Computed values

Q: What does ωB97X-D3(BJ) give for the gas-phase reaction BCl3 + HI → BCl2I + HCl?
A: The B-Cl distance (reacting bond in the first reactant) is 1.74 Å, the B-Cl Mayer bond order (reacting bond in the first reactant) is 1.33, the Hirshfeld charge on the B in the first reactant is 0.16 e, the H-I distance (reacting bond in the second reactant) is 1.61 Å and the H-I Mayer bond order (reacting bond in the second reactant) is 0.99.

Task: estimate the r2SCAN result for a Zn atom (bonded to 5 O; 3.22 Å from the defect) at an O vacancy holding two H (charge +2; as one H on metal and a hydroxyl; the missing O was bonded to 2 In and 2 Zn; nearest metals Zn at 1.8 Å, In at 2.1 Å, In at 2.4 Å, Zn at 3.0 Å and Ga at 3.4 Å) in a-InGaZnO (In:Ga:Zn = 1:1:2) (remark: not checked against measurements; a learned potential made the glass; without the cell's charged background, about 0.2 eV higher per unit of positive charge; with the core hole its sign may differ).
Answer: initial-state Zn 1s binding-energy shift (relative to its element's mean in the defect-free film) 0.17 eV and initial-state Zn 1s binding-energy shift (relative to the same atom without the defect) -0.01 eV